| Formula | System | Method | Remark | Result |
|---|---|---|---|---|
| bare W(110) | reaction MoCl5 → MoCl4* + Cl* at a full inhibitor layer of butanethiol (bound by BuSH → C4H9S* + ½ H2; 6.1 per nm²), 1.48 nm² cell, gas at 10 Pa | transition-state theory on rev-vdW-DF2//r²SCAN+rVV10 | not checked against measurements; each molecule is taken to wait as the bound ion; from a constrained structure, not a true saddle; the adsorbed precursor is ionized, so this holds only at about one per cell; the final products' energy is unknown; the inhibitors move aside, over an unknown barrier; the top may be a constrained point on the way into the layer; with estimated vibrations | log10 of the site-normalised net rate (s⁻¹) at 250 °C, parallel reactions not considered -26.9; log10 of the site-normalised net rate (s⁻¹) at 400 °C, parallel reactions not considered -21.1; log10 of the site-normalised net rate (s⁻¹) at 550 °C, parallel reactions not considered -17.4 |
| a-HfO₂ slab with 6.7 surface OH per nm² | reaction O-H* + acetone → O-(acetone·H)*, 10 Pa gas pressure, 1.19 nm² cell | transition-state theory on r²SCAN+rVV10 | this method missed its lab check on sticking probabilities; a lower path may exist; includes a surface proton's move; one patch of a glass that a learned potential made; the product can fall back, so it assumes a further step that takes 1 s; with estimated vibrations | log10 of the site-normalised net rate (s⁻¹) at 150 °C, parallel reactions not considered -9.3; log10 of the site-normalised net rate (s⁻¹) at 250 °C, parallel reactions not considered -10.5; log10 of the site-normalised net rate (s⁻¹) at 350 °C, parallel reactions not considered -11.2; log10 of the site-normalised net rate (s⁻¹) at 450 °C, parallel reactions not considered -11.8 |